Computed values

According to vdW-DF-C09, the (100) surface of CoNi2Si6 in Immm (5.7 Å film) has a work function Φ of 4.85 eV.

At the PBEsol level, a GeSi<sub>3</sub>(100) slab in C2 (d<sub>slab</sub> = 6.8 Å, hydrogen termination) shows a calculated bandgap energy of 0.58 eV.

According to PBE, a MoSi2-type Hf<sub>2</sub>Cu(001) slab (22.3 Å thick film) has an E<sub>surf</sub> of 2.58 J m⁻².

At the PBEsol level, CdO in P4<sub>2</sub>/mnm shows a lattice constant a of 6.118 Å, a lattice parameter c of 3.640 Å, a theoretical density of 6.260 g cm⁻³, a mean NN distance of 2.166 Å and a shortest interatomic contact of 2.166 Å. Experiment gives CdO (halite, Fm-3m) a density of 8.27 g/cm³ (calculated from molar volume).

According to PBE, Zn substituting for Al in InAlS3 in R32 (1 in 6) (remark: doubtful: it includes the strain energy of another functional's geometry) has a substitutional energy of 2.32 eV.

According to HSE06@PBE, Mg<sub>2</sub>ZnCd<sub>5</sub>O<sub>8</sub> in Pm has a calculated bandgap energy of 1.57 eV.

At the GLLB-SC level, SnGe<sub>2</sub>Se<sub>2</sub>Te in P3m1 shows a calculated bandgap energy of 0.76 eV.

According to PBEsol, CsCl-type TiZn has a calculated bandgap energy of 0.00 eV.

At the r2SCAN level, Ta in Im-3m shows a mean density of states in a window of roughly ±0.2 eV centred on E<sub>F</sub> of 1.222 states/eV per atom and a mean Fermi speed of 6.372 10⁵ m/s.

At the PBE level, a Ga atom occupying a Cd lattice site (site 3 of 3) in Cd<sub>3</sub>ZnSeTe<sub>3</sub> in R3m (1 of 12 replaced) shows a substitutional energy of 0.78 eV.

According to PBEsol, neutral Sn on the Nb site in NbSnS<sub>2</sub> in P6<sub>3</sub>/mmc (32-site supercell, all Δμ = 0 relative to the elemental phases) (remark: doubtful: it includes the strain energy of another functional's geometry) has a defect formation enthalpy ΔH<sub>f</sub> of 5.17 eV.

At the r2SCAN level, a MoCo<sub>3</sub>(111) slab in Pm-3m (4.1 Å thick film) (remark: doubtful) shows a mean density of states in a window of roughly ±0.2 eV centred on E<sub>F</sub> of 0.886 states/eV per atom, a spin polarisation in the vicinity of the Fermi level of -35.69 % and a maximum spin magnetic moment on a single atom of 1.234 μB.